According to r²SCAN, Ca3LaZn8 in P3m1 has a second-order elastic constant C11 of 98.2 GPa, a second-order elastic constant C12 of 32.9 GPa, a second-order elastic constant C13 of 30.5 GPa, a second-order elastic constant C33 of 117 GPa, a second-order elastic constant C44 of 29.7 GPa and a second-order elastic constant C14 of -1.2 GPa.
At the r²SCAN level, ScFeGa5 in P4/mmm shows a second-order elastic constant C11 of 179 GPa, a second-order elastic constant C12 of 23.1 GPa, a second-order elastic constant C13 of 65.8 GPa, a second-order elastic constant C33 of 162 GPa, a second-order elastic constant C44 of 61.6 GPa and a second-order elastic constant C66 of 40.5 GPa.
According to r²SCAN, Ti4CoNiAs2 in Pm has a second-order elastic constant C46 of 8.8 GPa.
According to r²SCAN, SrPt2Au4 in I4/mmm has a second-order elastic constant C11 of 175 GPa, a second-order elastic constant C12 of 139 GPa, a second-order elastic constant C13 of 95.1 GPa, a second-order elastic constant C33 of 225 GPa, a second-order elastic constant C44 of 29.8 GPa and a second-order elastic constant C66 of 57.5 GPa.
According to r²SCAN, Zr2RhGe2 in C2/m has a second-order elastic constant C46 of 3.4 GPa.
According to r²SCAN, ZrWAl in Imma has a second-order elastic constant C44 of 108 GPa, a second-order elastic constant C55 of 93.0 GPa and a second-order elastic constant C66 of 77.9 GPa.
According to r²SCAN, Er2Mo2C3 in C2/m has a second-order elastic constant C44 of 79.1 GPa, a second-order elastic constant C55 of 79.7 GPa, a second-order elastic constant C66 of 90.6 GPa, a second-order elastic constant C15 of -34.1 GPa, a second-order elastic constant C25 of 2.6 GPa and a second-order elastic constant C35 of 1.2 GPa.
According to r²SCAN, Ti3GaN in Cmcm has a second-order elastic constant C44 of 109 GPa, a second-order elastic constant C55 of 132 GPa and a second-order elastic constant C66 of 147 GPa.